First-principles data

## Al5GaSe6 in Cm
HSE06+D3 results
calculated density: 3.726 g/cm3
mean NN distance: 2.434 Å
cell length a: 19.42 Å
length of lattice vector b: 3.738 Å
c lattice constant: 8.607 Å
interaxial angle β in the conventional cell: 104.5 °

## CoAl5(10-10) surface in P-3m1, t_film = 4.9 Å
hybrid DFT (HSE06) results
calculated VBM–CBM gap: 0.00 eV

## Ti5Te8 in C2/m, neutral Te vacancy (site 1 of 3), 26-atom cell, Te-rich
DFT (r2SCAN) results
formation energy: 2.96 eV

## marcasite-type ruthenium dinitride, ruthenium-site bismuth (Bi_Ru), 1 out of 8
DFT (r2SCAN) results
density of states within about 0.4 eV of the Fermi energy: 0.366 states/eV per atom

## GaSe2 in P-1, sheet, 2-layer stack
rVV10 results
average electron effective mass: 0.30 m_e

## DyAgTe2 in P-421m
DFT-PBEsol results
atomic volume: 28.4 Å³ per atom

## Cd2STe in I-42d
DFT (r2SCAN) results
orientationally averaged effective hole mass (harmonic average): 0.285 m_e
Hill shear modulus: 15.59 GPa
Hill-averaged Young's modulus: 42.31 GPa
C11: 61.27 GPa
C12: 43.15 GPa
C13: 43.71 GPa

## BaSrCaPbSe4 in P2/m
DFT (r2SCAN) results
calculated density: 5.282 g/cm3
mean NN distance: 3.110 Å
cell length a: 7.678 Å
length of lattice vector b: 4.442 Å
c lattice constant: 7.705 Å
interaxial angle β in the conventional cell: 109.5 °

## TaWMo3(0 1 0) surface in Cm, t_film = 6.7 Å
DFT (r2SCAN) results
specific surface energy: 3.20 J/m^2

## CsKLi2TiSe4 in P2
DFT (r2SCAN) results
average electron effective mass: 1.89 m_e

## Ag2WSe4 in I-42m
rVV10 results
remark: without LO-TO splitting
highest optical phonon frequency at Γ: 269 1/cm

## ZrGa2Al3, (001) film, about 12 Å thick (on the ordered crystal's own axes), with Ge for the outermost Al
HISS results
calculated VBM–CBM gap: 0.00 eV

## Zr3InC in Cmcm
hybrid DFT (HSE06) results
density of states within about 0.4 eV of the Fermi energy: 0.472 states/eV per atom

## SrPt2Zn4 in P42/mnm, neutral interstitial strontium (Sr_i), supercell of 28 atoms
HSE03 results
density of states within about 0.4 eV of the Fermi energy: 0.253 states/eV per atom

## MgHf2Ni4Al in P-3m1
DFT-PBEsol results
density of states within about 0.2 eV of the Fermi energy: 0.639 states/eV per atom
Hill shear modulus: 60.96 GPa
Hill-averaged Young's modulus: 161.2 GPa
C11: 232.9 GPa
C12: 109.3 GPa
C13: 110.5 GPa

## Cs2PdS2(0 1 0) surface in Immm, t_film = 14.7 Å
HSE12s results
calculated VBM–CBM gap: 1.90 eV

## Ca4PtAu, (101) film, about 12 Å thick ({111} on the underlying cubic axes), with Y for the outermost Ca
DFT (r2SCAN) results
vacuum work function: 2.76 eV

## Nb2PdSi2 in P4/mbm, (101) surface, 12.7 Å film
HISS results
vacuum work function: 3.90 eV

## CaMg6Cu6 in P6/mmm, neutral copper vacancy (V_Cu), relative to the pure elements, supercell of 39 atoms
DFT (r2SCAN) results
formation energy: 0.97 eV

## Ga2SSe2 in Cm
DFT (r2SCAN) results
atomic volume: 24.1 Å³ per atom

## ScRh2Si2 in I4/mmm, (100) surface, 7.9 Å film
hybrid DFT (HSE06) results
remark: doubtful: it includes the strain energy of another functional's geometry
specific surface energy: 2.15 J/m^2

## Be2GeSiP4 in I-4
DFT-PBEsol results
orientationally averaged effective hole mass (harmonic average): 0.270 m_e
Hill shear modulus: 66.91 GPa
Hill-averaged Young's modulus: 162.2 GPa
C11: 159.8 GPa
C12: 60.31 GPa
C13: 60.66 GPa

## In2Al(0 1 0) surface in Fddd, t_film = 9.7 Å
hybrid DFT (HSE06) results
remark: doubtful
density of states within about 0.2 eV of the Fermi energy: 0.346 states/eV per atom

## orthorhombic silicon diarsenide, silicon-site gallium (Ga_Si) (site 1 of 2), 1 out of 16
rVV10 results
calculated widest band gap in the vicinity of the Fermi level: 0.581 eV
calculated gap between the highest occupied and lowest unoccupied levels: 0.000 eV